Simulation summary

[r²SCAN] BaSrPt2Pb6 [Amm2]: unit-cell edge length a = 7.164 angstrom, unit cell dimension b = 7.199 angstrom, lattice parameter c = 11.52 angstrom, density ρ = 10.39 g cm⁻³, average nearest-neighbor distance ⟨dNN⟩ = 2.926 angstrom, mean separation ⟨d⟩ between platinum and its 5 closest neighbors = 2.763 angstrom
[HSE06] Cd2Ge2PAs3 [C2]: average volume per atom = 24.6 Å³ per atom
[EAM (force field)] Ti2TaCu6 [P6/mmm] (remark: without LO-TO splitting): highest phonon wavenumber at q = 0 (without LO–TO splitting) = 254 cm-1
[r2SCAN+D3(BJ)] Sn2Se3 [R-3m], freestanding sheet, N = 2 layers: average nearest-neighbor distance ⟨dNN⟩ = 2.770 angstrom, out-of-plane distance between the outermost atoms = 16.09 angstrom, average layer-to-layer distance = 9.458 angstrom